Simulation summary

r2SCAN+rVV10 run on clean Ir(111), surface Ir atom (bonded to 9 Ir, and to N of the adsorbate; 0.2 Å above the adsorbate-free surface's top heavy atom; one of 2 alike) beside intact adsorbed Zr(NMe2)4, coverage 0.98 per nm² finished: d_min(Ir–Ir) = 2.73 Å, Ir-Ir bond length (max) = 2.80 Å, bond length between surface Ir and adsorbate N = 2.12 Å